Computed values

We ran DFT (r2SCAN) on W2ReCo in No. 63 and found that its bulk modulus is 247 GPa. We ran DFT (r2SCAN) on TaTc2Si in No. 225 and found that its bulk modulus is 274 GPa. We ran DFT (r2SCAN) on Zr2Tl3Ge2Te2 in I4/mmm and found that its bulk modulus is 46 GPa. When ZrCoZnGa4 in No. 123 (no spin) is calculated with DFT (r2SCAN), the bulk modulus is 122 GPa. When YHg2 in No. 191 is calculated with DFT (r2SCAN), the bulk modulus is 74 GPa. When CrV2O3 in No. 123 (no spin) is calculated with DFT (PBE), the bulk modulus is 264 GPa. When KLaTi2S6 in No. 12 is calculated with DFT (r2SCAN), the bulk modulus is 26 GPa. We ran DFT (r2SCAN) on SrZn2Sb2 in P-3m1 and found that its bulk modulus is 48 GPa.